First-principles data

formula, space group, expt., method, electron effective mass m* [mₑ]
SiI, No. 194, -, r2SCAN, 0.33
Mg6GeN2Se, No. 123, -, r2SCAN, 0.17
Cu3In3Se4Br4, No. 81, -, r2SCAN+rVV10, 0.16
In2O2(CO3), Cm, -, r2SCAN, 0.37
PbGaO(BO3), No. 62, -, r2SCAN, 0.86
AgCuTeBr6, No. 146, -, r2SCAN+D4, 3.15
BiIn3O6, No. 146, -, r2SCAN, 0.78
CaSb2S4, No. 166, -, r2SCAN, 0.34
CsGeAs3O6, No. 160, -, r2SCAN, 0.50
AcSbO4, No. 88, -, r2SCAN, 0.41
LiGaSi2N4, No. 7, -, r2SCAN, 0.38
YAl3C3, No. 160, -, r2SCAN+rVV10, 0.51
CsCaI3, I4/mcm, -, r2SCAN+rVV10, 0.85
2H-molybdenum(IV) selenide, -, MoSe2 (P63/mmc): electron mass = 0.8 m_e (monolayer), r2SCAN+D4, 0.80
K2NiF4-type barium orthoplumbate, -, -, r2SCAN, 0.48
stannous selenide, No. 11, -, r2SCAN, 0.14
MgZn2O3, No. 164, -, r2SCAN, 0.28
Zn2As3Br, Cc, -, r2SCAN, 0.53
cubic caesium tin bromide, No. 221, -, r2SCAN+rVV10, 0.26
Ge3Te2Se, No. 156, -, r2SCAN, 0.21
lanthanum iron oxyarsenide, No. 129, -, r2SCAN, 0.88
Bi3SI3, No. 11, -, r2SCAN+rVV10, 0.29
Sr3SnSeS3, Pmn21, -, r2SCAN, 0.22
MgAl2Te2S2, R-3m, -, r2SCAN, 0.38
Li3MgCd2Sb3, No. 44, -, r2SCAN, 0.13
cubic double perovskite Sr2CdWO6, -, -, r2SCAN, 2.29
silver monoiodide, No. 164, AgI (phase not stated): electron mass = 0.53 m_e (weighted average over directions), r2SCAN+D4, 0.27
RhPS, No. 198, -, r2SCAN, 1.51
BaPb2S3, No. 164, -, r2SCAN+rVV10, 0.30
Cu3Sn4Se2I7, No. 156, -, r2SCAN, 0.61
wurtzite zinc telluride, No. 186, "ZnTe (cubic (Td), F-43m): electron mass = 0.12 m_e (single crystal)", r2SCAN, 0.12
Li2PbS2, No. 164, -, r2SCAN+rVV10, 0.50